Task: estimate the r2SCAN meta-GGA result for the (02-21) surface plane of FeCo in R-3m, no. 166.
Answer: E_vac − E_F 4.57 eV

Task: estimate the r2SCAN meta-GGA result for the (01-12) surface plane of Ir2Ge3 in R-3c, no. 167.
Answer: E_vac − E_F 4.48 eV

Task: estimate the r2SCAN+rVV10 result for the (131) surface of LaAg2Bi2 in Cmcm.
Answer: E_vac − E_F 3.88 eV

Task: estimate the r2SCAN meta-GGA result for the (112) surface plane of FeCoPd6 in P4/mmm, no. 123.
Answer: E_vac − E_F 4.88 eV

Q: What does r2SCAN meta-GGA give for the (11-1) surface plane of ZrNb2C2 in C2/c, no. 15?
A: The E_vac − E_F is 3.16 eV.

Task: estimate the r2SCAN meta-GGA result for the (201) surface plane of Mo2FeB2 (molybdenum iron boride) in P4/mbm, no. 127.
Answer: E_vac − E_F 4.77 eV

Task: estimate the r2SCAN meta-GGA result for the (312) surface of Hf3CuSi3 in C2/m.
Answer: E_vac − E_F 3.92 eV

Task: estimate the r2SCAN meta-GGA result for the (100) surface of TaNbTc2 in Fm-3m.
Answer: E_vac − E_F 3.19 eV

Task: estimate the r2SCAN meta-GGA result for the (210) surface plane of A15 Nb3Ir.
Answer: E_vac − E_F 4.12 eV

Q: What does r2SCAN meta-GGA give for the (21-30) surface of Mn2Co3Si in P63/mmc?
A: The E_vac − E_F is 3.97 eV.

Task: estimate the r2SCAN meta-GGA result for the (201) surface plane of YTa3C4 in Cmmm, no. 65.
Answer: E_vac − E_F 3.15 eV

Task: estimate the DFT (PBEsol) result for the (101) surface plane of MnCoSi2 in P21, no. 4 (spin-paired calculation).
Answer: E_vac − E_F 5.05 eV

Q: What does r2SCAN+rVV10 give for the (001) surface plane of Sr2Bi in I4/mmm, no. 139?
A: The E_vac − E_F is 2.08 eV.

Task: estimate the r2SCAN meta-GGA result for the (331) surface plane of Heusler Rh2MnSn in Fm-3m, no. 225.
Answer: E_vac − E_F 4.32 eV

Task: estimate the r2SCAN meta-GGA result for the (100) surface plane of Ag2Au2In in C2/m, no. 12.
Answer: E_vac − E_F 4.17 eV

Q: What does r2SCAN meta-GGA give for the (112) surface plane of Nb4FeP in I422, no. 97?
A: The E_vac − E_F is 3.90 eV.

Task: estimate the r2SCAN meta-GGA result for the (10-12) surface plane of Zr5Al3N in P63/mcm, no. 193.
Answer: E_vac − E_F 4.01 eV

Task: estimate the r2SCAN meta-GGA result for the (100) surface plane of cubic CuTi2S4.
Answer: E_vac − E_F 5.01 eV

Q: What does r2SCAN meta-GGA give for the (111) surface plane of gamma′-trinickel aluminide in Pm-3m, no. 221?
A: The E_vac − E_F is 4.84 eV.

Q: What does r2SCAN meta-GGA give for the (105) surface plane of Au7ZnAl2 in I4/mmm, no. 139?
A: The E_vac − E_F is 4.65 eV.

Q: What does r2SCAN meta-GGA give for the (112) surface plane of TcNi in I41/amd, no. 141 (spin-paired calculation)?
A: The E_vac − E_F is 4.93 eV.

Q: What does r2SCAN meta-GGA give for the (131) surface plane of Ce3OsSi in Fmmm, no. 69?
A: The E_vac − E_F is 2.96 eV.

Q: What does r2SCAN meta-GGA give for the (11-20) surface of ZrTi2 in P6/mmm?
A: The E_vac − E_F is 4.14 eV.

Task: estimate the r2SCAN meta-GGA result for the (10-12) surface plane of V2CAs MAX phase.
Answer: E_vac − E_F 3.74 eV

Task: estimate the r2SCAN meta-GGA result for the (001) surface plane of V2Cr2C3 in C2/m, no. 12.
Answer: E_vac − E_F 4.19 eV

Q: What does r2SCAN meta-GGA give for the (100) surface of Ti4Sn in Imma?
A: The E_vac − E_F is 4.10 eV.

Task: estimate the DFT (PBEsol) result for the (010) surface of Sm3Co2Ge3 in Cmcm (no spin).
Answer: E_vac − E_F 2.71 eV

Task: estimate the r2SCAN meta-GGA result for the (100) surface of Fe2MnAl in I4/mmm.
Answer: E_vac − E_F 4.15 eV

Task: estimate the r2SCAN meta-GGA result for the (0001) surface plane of Co3Ni in P63/mmc, no. 194.
Answer: E_vac − E_F 4.93 eV

Task: estimate the r2SCAN meta-GGA result for the (111) surface of Sc2Au2Sn in P4/mbm.
Answer: E_vac − E_F 3.82 eV

Task: estimate the r2SCAN meta-GGA result for the (110) surface plane of Cr6O11 in P-1, no. 2.
Answer: E_vac − E_F 5.71 eV

Task: estimate the r2SCAN meta-GGA result for the (10-11) surface of V4GaC2 in P63/mmc.
Answer: E_vac − E_F 4.11 eV